Calculated properties

NiAs-type IrSn in P63/mmc by SCAN+rVV10 => DOS near E<sub>F</sub> (about ±0.4 eV) 0.464 states/eV per atom
Ba<sub>2</sub>F<sub>5</sub> in No. 72 by HSE12 => DOS near E<sub>F</sub> (about ±0.4 eV) 0.246 states/eV per atom
VIr<sub>3</sub>Al<sub>2</sub> in No. 123 by AM05 => DOS near E<sub>F</sub> (about ±0.4 eV) 0.455 states/eV per atom
Hf<sub>3</sub>C in No. 71 by hybrid DFT (HSE06) => DOS near E<sub>F</sub> (about ±0.4 eV) 0.547 states/eV per atom, max. Γ phonon freq. (computed cell) 618.8 cm⁻¹
Hf4S5Te3 in Pm by r2SCAN+D3(BJ) => DOS near E<sub>F</sub> (about ±0.4 eV) 0.115 states/eV per atom
Sc3IrPt2 in C2/m by HISS (remark: doubtful: the cells may differ in a second way, such as a distortion that only some of them made, so their differences needn't come from the stated change) => DOS near E<sub>F</sub> (about ±0.4 eV) 0.414 states/eV per atom
ZrNbGa in No. 139 by WC => DOS near E<sub>F</sub> (about ±0.4 eV) 0.791 states/eV per atom
Mg<sub>2</sub>Rh<sub>2</sub>Ge in No. 12 by DFT (PBEsol) => DOS near E<sub>F</sub> (about ±0.4 eV) 0.426 states/eV per atom
MgRuO<sub>4</sub> in No. 30 by DFT (r2SCAN) => DOS near E<sub>F</sub> (about ±0.4 eV) 0.629 states/eV per atom
MnPt<sub>2</sub>Ni<sub>2</sub> in No. 12 by r2SCAN+rVV10 => DOS near E<sub>F</sub> (about ±0.4 eV) 0.895 states/eV per atom, spin polarization near E<sub>F</sub> -38.62 %, maximum atom-resolved spin moment 3.668 Bohr magnetons
Pt<sub>2</sub>Pd<sub>2</sub>Ag in No. 12 by DFT (PBEsol) => DOS near E<sub>F</sub> (about ±0.4 eV) 1.383 states/eV per atom, max. Γ phonon freq. (computed cell) 218.4 cm⁻¹
CoWMo6 in C2/m by DFT (r2SCAN) (remark: not the ground state) => DOS near E<sub>F</sub> (about ±0.4 eV) 0.640 states/eV per atom, spin polarization near E<sub>F</sub> -0.14 %, max. Γ phonon freq. (computed cell) 264.6 cm⁻¹, maximum atom-resolved spin moment 1.898 Bohr magnetons
InBiSbTe in No. 2 by HISS => DOS near E<sub>F</sub> (about ±0.4 eV) 0.238 states/eV per atom
AgSn<sub>2</sub> in No. 140 by DFT-LDA => DOS near E<sub>F</sub> (about ±0.4 eV) 0.412 states/eV per atom
Co<sub>9</sub>Ni<sub>2</sub>Ir in No. 189 by DFT-LDA => DOS near E<sub>F</sub> (about ±0.4 eV) 1.250 states/eV per atom, spin polarization near E<sub>F</sub> -22.85 %, maximum atom-resolved spin moment 1.611 Bohr magnetons
WVN2 in P-6 by rev-vdW-DF2 => DOS near E<sub>F</sub> (about ±0.4 eV) 0.477 states/eV per atom
Zr3Ta2Al in Cmmm by r2SCAN+rVV10 => DOS near E<sub>F</sub> (about ±0.4 eV) 1.025 states/eV per atom
SrCaAg<sub>4</sub> in No. 8 by AM05 => DOS near E<sub>F</sub> (about ±0.4 eV) 0.390 states/eV per atom
Zr<sub>6</sub>AlGa<sub>2</sub>C<sub>3</sub> in No. 12 by hybrid DFT (HSE06) => DOS near E<sub>F</sub> (about ±0.4 eV) 0.275 states/eV per atom, max. Γ phonon freq. (computed cell) 601.8 cm⁻¹, Zr<sub>2</sub>GaC–Zr<sub>2</sub>AlC mixing energy (R-3m endmembers as reference) 3.021 meV atom⁻¹
LaY<sub>3</sub>PSbBi<sub>2</sub> in No. 6 by DFT (PBEsol) => DOS near E<sub>F</sub> (about ±0.4 eV) 0.227 states/eV per atom, max. Γ phonon freq. (computed cell) 228.4 cm⁻¹, La<sub>4</sub>PSbBi<sub>2</sub>–Y<sub>4</sub>PSbBi<sub>2</sub> mixing energy (P2/m endmembers as reference) 3.947 meV atom⁻¹
Hf<sub>4</sub>TaW<sub>3</sub>Si<sub>4</sub> in No. 121, -0.75% biaxial strain in the (001) plane by optB88-vdW => DOS near E<sub>F</sub> (about ±0.4 eV) 0.456 states/eV per atom
LaYMn2Ru2P4 in C222 by DFT-LDA => DOS near E<sub>F</sub> (about ±0.4 eV) 0.608 states/eV per atom
Ru<sub>4</sub>Zn<sub>3</sub>NiP<sub>4</sub> in No. 215 by BEEF-vdW (remark: doubtful) => DOS near E<sub>F</sub> (about ±0.4 eV) 0.584 states/eV per atom
Ca3Y2ScPt6 in C2 by DFT (PBEsol) => DOS near E<sub>F</sub> (about ±0.4 eV) 0.478 states/eV per atom, modulus of rigidity (Hill average) 32.04 GPa, VRH-averaged elastic modulus E 85.80 GPa, max. Γ phonon freq. (computed cell) 225.2 cm⁻¹, CaYPt<sub>2</sub>–CaScPt<sub>2</sub> mixing energy (Amm2 endmembers as reference) 3.201 meV atom⁻¹, Poisson's ratio (Voigt–Reuss–Hill average) 0.339
BaPtSn2Si in I4mm by DFT (r2SCAN) => DOS near E<sub>F</sub> (about ±0.4 eV) 0.304 states/eV per atom, max. Γ phonon freq. (computed cell) 313.6 cm⁻¹, BaPtSn<sub>3</sub>–BaPtSi<sub>3</sub> mixing energy (I4mm endmembers as reference) 21.29 meV atom⁻¹
CuAgIn<sub>4</sub>Sn<sub>4</sub> in No. 38 by hybrid DFT (HSE06) => DOS near E<sub>F</sub> (about ±0.4 eV) 0.402 states/eV per atom
Au<sub>3</sub>AsSe<sub>4</sub> in No. 121 by r2SCAN+D4 => DOS near E<sub>F</sub> (about ±0.4 eV) 0.419 states/eV per atom
BaLaAu<sub>4</sub> in No. 65 by r2SCAN+D3(BJ)-ATM => DOS near E<sub>F</sub> (about ±0.4 eV) 0.562 states/eV per atom
HgSbAs in No. 160 by DFT (PBEsol) => DOS near E<sub>F</sub> (about ±0.4 eV) 0.312 states/eV per atom
TaGe in No. 43 by HISS+SOC => DOS near E<sub>F</sub> (about ±0.4 eV) 0.590 states/eV per atom
Pd<sub>2</sub>B in No. 58 by hybrid DFT (HSE06) => DOS near E<sub>F</sub> (about ±0.4 eV) 0.210 states/eV per atom
La<sub>2</sub>HfZrGe<sub>2</sub> in No. 12 by optB88-vdW => DOS near E<sub>F</sub> (about ±0.4 eV) 1.260 states/eV per atom